DFT results

Compound, Symmetry, Case, Theory, Result
Pd₂B, Pnnm, -, r2SCAN meta-GGA, θD from the mean sound velocity 320.8 K
In₂Ca₂S₅, -, "freestanding sheet, bilayer, parallel stacking, S over S", r2SCAN+rVV10, ionization energy 5.90 eV